## Mg5ZnO6 in Cmmm, at 8 GPa
rigid-ion Morse (force field) results
mean atomic volume: 9.1 Å3/atom

## WIr3O8 in R-3, +2.4% biaxial strain in the (0001) plane
PBEsol results
mean atomic volume: 9.9 Å3/atom

## RbTl2CoO3 in Pmmn
PBE+U results
mean atomic volume: 24.6 Å3/atom

## B2 W0.5Mo0.5
LDA results
mean atomic volume: 15.3 Å3/atom